Calculated properties

| crystal | case | functional | remark | b-axis large-signal dielectric constant κ for a ±1 MV/cm field swing | induced polarisation along the b axis at 1 MV/cm [μC cm⁻²] | W_st (1 MV/cm, E ∥ b) [J/cm³] |
|---|---|---|---|---|---|---|
| anatase TiO2 with 1 Sc for Ti and 1 interstitial Li in 8 formula units | lowest arrangement found, stress-free, space group Cmm2, the ideal anatase cell's axes a ≤ b, single domain at 0 K and fixed strain | LDA | the same calculation in r2SCAN+rVV10 missed its lab check; functionals give different space groups; the cell is polar, so this may be a frozen ferroelectric's response | 84.5 | 7.39 | 3.28 |